CaRhBi2 intermetallic (P4/nmm, No. 129), (101) face, 8.2 Å thick film; r2SCAN+D3(BJ)+SOC (remark: doubtful: it includes the strain energy of another functional's geometry); γ_surf: 0.7 J m⁻²
Cd3S2Te (Cm, No. 8); HISS+SOC; theoretical largest energy gap near the Fermi level: 1.786 eV; theoretical energy gap between occupied and unoccupied states: 1.786 eV